Computed values

Formula; Space group; System; Theory; Remark; Result
Sr2AuCu; P2_1/m; (100) surface, t_film = 11.5 Å; r²SCAN+SOC; doubtful: it includes the strain energy of another functional's geometry; γ_surf 0.58 J m⁻²
ordered HfSe1.5Te0.5; P3m1; As atom occupying a Te lattice site (site 1 of 2), 1 out of 8; r²SCAN+D3(BJ); -; substitution energy 1.01 eV
In8Te3Se2S3; Cm; neutral vacant Te site (site 1 of 3), 48-atom host supercell, chemical potentials taken from the elemental phases; PET-OMat-S (machine-learned potential); -; defect formation enthalpy ΔHf 0.60 eV
ordered In0.875Al0.125Sb; P1; Pb atom occupying an In lattice site (site 7 of 7), 1 out of 14; DFT-r2SCAN; -; "a-axis lattice constant 4.658 Å; b 10.29 Å; c 12.21 Å; avg. dopant–NN distance (4 neighbors) 2.975 Å; per-atom volume change ΔV/V0 1.618 %"
CuAl2Se4; I-42m; (101) surface, t_film = 14.3 Å; PET-OMat-S (machine-learned potential); -; γ_surf 0.53 J m⁻²
Cs2Te3; Immm; -; DFT-PBEsol; -; B0 18 GPa
Nb3W2Mo; P4mm; (110) surface, t_film = 6.8 Å; HSE12+SOC; -; average DOS within approximately ±0.2 eV of the Fermi level 0.778 states/eV per atom
K2SnBr4; C2/m; (100) surface, t_film = 12.4 Å; DFT-PBEsol; -; calculated band gap 2.69 eV
Sc2CoRh3Sn2; Fmmm; -; DFT-HSE06; -; calculated band gap 0.00 eV
Bi8SeS5Te6; Pm; -; rev-vdW-DF2; -; average volume per atom 30.4 Å³/atom
Hf4AuC2P; P-6m2; -; DFT-PBEsol; -; B0 183 GPa
La2AgSn2; -; (100) film, about 8 Å thick (on the ordered crystal's own axes); DFT-PBEsol; -; "a-axis lattice constant 4.842 Å; b 7.576 Å; average nearest-neighbor distance 3.044 Å; thickness t measured between outermost atomic centres 6.423 Å"
Rb2IrO2F4; C2/m; N atom occupying an O lattice site, 1 out of 8; r²SCAN+rVV10; -; "net spin magnetization integrated over the cell 3 μB; largest on-site spin moment 0.358 μB"
Fe3Co4NiB4; Amm2; -; DFT-r2SCAN; -; "average DOS within approximately ±0.4 eV of the Fermi level 0.588 states/eV per atom; spin polarization near EF -56.11 %; largest on-site spin moment 2.572 μB"
V3W2Mo3; Immm; (100) surface, 4.6 Å film; HISS; -; average DOS within approximately ±0.2 eV of the Fermi level 0.792 states/eV per atom
Sc4H11F; Cm; -; r²SCANh; -; "calculated largest spacing between adjacent energy levels near the Fermi level 0.627 eV; calculated energy of the lowest unoccupied state relative to the highest occupied state 0.627 eV"
CaMg5Ag2; Immm; (010) surface, t_film = 4.3 Å; DFT-HSE06; -; calculated band gap 0.00 eV
Nb2RhCo2; P4/mbm; -; rev-vdW-DF2; -; average DOS within approximately ±0.2 eV of the Fermi level 0.808 states/eV per atom
HfPt6Ga; P4/mmm; neutral N in an interstitial position, 32 atoms/cell; DFT-r2SCAN; -; maximum host-atom displacement Δr_max 0.612 Å
In2Al2PAs3; P-4m2; neutral In-on-Al antisite, 32-atom cell; DFT-HSE06; -; "calculated largest spacing between adjacent energy levels near the Fermi level 1.626 eV; calculated energy of the lowest unoccupied state relative to the highest occupied state 1.626 eV"
Nb2SnReSe8; Cm; -; r²SCAN+rVV10; doubtful: it includes the strain energy of another functional's geometry; ΔH_mix relative to Nb3ReSe8 (Cm) and Sn3ReSe8 (Cm) 36.16 meV per atom
Pb3SSe2; P-3m1; -; DFT-r2SCAN; -; ΔEf -0.68 eV/atom
ordered Ga0.4Al0.6Sb; I-4m2; (100) surface, t_film = 4.3 Å; DFT-HSE06; -; calculated direct band gap 1.830 eV
BaCo2B2; I4/mmm; neutral C in an interstitial position, 25 atoms/cell; DFT-HSE06; -; average DOS within approximately ±0.4 eV of the Fermi level 0.267 states/eV per atom